Computed values

formula & space group & functional & result \\
\hline
Co₂Hf₂Mg & P4/mbm & r²SCAN & atomic volume 16.7 Å^3/atom \\
Ba2SrO3 & P-3m1 & r²SCAN with spin–orbit coupling & Δ_SO 0.21 eV; valence-band spin splitting 0.00 meV; valence-band spin-splitting strength α_v 0.00 eV Å; spin-splitting energy ΔE (CB) 0.00 meV; k-linear conduction-band spin-splitting coefficient 0.00 eV Å \\